Calculated properties

Calculations on NaLuGeO4 (Pnma) (gap: HSE06, wavelength: 589, thickness: 500) with r2SCAN with independent particles and HSE06's gap yield a variation of the optical absorption onset with polarisation of 0.20 eV, a linear absorption coefficient at a wavelength of 589 nm of 0.00 per μm, a photovoltaic efficiency limit for an absorber thickness of 500 nm of 0.0 %, an ion-clamped dielectric constant within the independent-particle approximation (IPA) of 3.01 and an Abbe number of 54.5. Calculations on orthorhombic In2Mo3O12 (Pbcn, no. 60) (gap: HSE06, wavelength: 589, thickness: 500) with r2SCAN with independent particles and HSE06's gap yield a variation of the optical absorption onset with polarisation of 0.02 eV, a linear absorption coefficient at a wavelength of 589 nm of 0.00 per μm, a photovoltaic efficiency limit for an absorber thickness of 500 nm of 0.0 %, an ion-clamped dielectric constant within the independent-particle approximation (IPA) of 3.20 and an Abbe number of 31.2.